First-principles data

triclinic Ta2PbO2F8 in P-1 by DSH -> calculated energy band gap 8.15 eV
monoclinic barium tin copper selenide (BaSnCuSe3) in P2_1/m by LDA -> calculated energy band gap 0.00 eV
tetragonal tungsten vanadium oxide (WV2O6) in P4_2/mnm, +1.5% strain along the [100] axis, no transverse cell relaxation by PBEsol+DMFT -> calculated energy band gap 0.78 eV
tetragonal MnCsOSe in P4/nmm, fixed TlMnOSe cell by PBEsol -> calculated energy band gap 0.00 eV
orthorhombic cesium sodium sulfide (Cs3NaS4) in Immm by B1WC -> calculated energy band gap 2.41 eV
orthorhombic CTe2 in Cmce, pressurized to 0.5 GPa by SCAN+rVV10 -> calculated energy band gap 0.19 eV
monoclinic C10H8N6 in P2_1 by HSE06+D3 -> calculated energy band gap 4.84 eV
triclinic Sn3Ge3Cl16 in P1, +3% axial strain in the [100] direction by HSE06 -> calculated energy band gap 2.42 eV
rhombohedral AgCO3 in R-3c, (0001)-plane biaxial strain: +1% by HSE06 -> calculated energy band gap 0.00 eV
monoclinic Zn2AgCu3Si2S8 in C2 by M08-SO -> calculated energy band gap 4.79 eV
orthorhombic intermetallic Ru6Co6CuNi3 in Fmm2 by r²SCAN -> calculated energy band gap 0.00 eV
orthorhombic indium bismuth sulfide (In5Bi3S3) in Pmm2 by r²SCAN+D3(BJ) -> calculated energy band gap 0.00 eV
LuScCu2O2Se2 in P4mm by LC-ωPBE -> calculated energy band gap 6.94 eV
orthorhombic intermetallic TaW3Cu2 in Cmmm, -3% axial strain in the [010] direction by HISS -> calculated energy band gap 0.00 eV
monoclinic Mg6S4SeTe in Cm by r²SCAN -> calculated energy band gap 2.45 eV
trigonal strontium calcium copper arsenide (SrCaCu2As2) in P-3m1 by HSE06 -> calculated energy band gap 0.53 eV
As5P, two-dimensional (2D) nanosheet by HSE06 -> calculated energy band gap 0.83 eV
rutile-type WO2 by HSE12s -> calculated energy band gap 0.00 eV
monoclinic potassium nickel palladium selenide (K4NiPdSe4) in C2/m by r²SCAN50 -> calculated energy band gap 3.95 eV
monoclinic C29H23OP in Cc, pressurized to 2 GPa by DD-r²SCANH -> calculated energy band gap 5.65 eV
cubic barium niobium sulfide (BaNbS3) in Pm-3m, (001)-plane biaxial strain: +1.5% by HSE06 -> calculated energy band gap 0.00 eV
monoclinic strontium magnesium bromide (Sr2MgBr6) in C2/m by r²SCAN+D3(BJ) -> calculated energy band gap 4.07 eV
Sn2SeTe, sheet by GW (G₀W₀@r²SCAN) -> calculated energy band gap 1.67 eV
monoclinic calcium tantalum oxide (CaTa2O6) in C2/m by LDA -> calculated energy band gap 4.15 eV [measured: CaTa2O6 (phase not stated): band gap = 4.0 eV]